Simulation summary

According to AM05, cubic indium(III) phosphide [F-43m] has a calculated band gap of 0.66 eV. Measurements on it find a band gap of 1.34 eV (298 K).